DFT results

Q: What does PBEsol give for BaYPdNiO5 [P4mm] (pressure: 5 GPa)?
A: The density of states within about 0.2 eV of the Fermi level is 0.271 states/eV per atom.

Task: estimate the r2SCAN result for BaYFe4P4 [P4/mmm] (pressure: 3 GPa).
Answer: density of states within about 0.2 eV of the Fermi level 0.547 states/eV per atom, shear modulus (Hill average) 91.08 GPa, Young's modulus (Hill average) 222.2 GPa, elastic constant C11 305.2 GPa, elastic constant C12 87.45 GPa and elastic constant C13 77.35 GPa

Q: What does HSE06+D3(BJ) give for TaWZr2S8 [P3m1]?
A: The energy of formation is -1.32 eV/atom.

Task: estimate the HSE06 result for Cd2EuSb2 [P-3m1].
Answer: largest spin moment on one atom 6.727 μB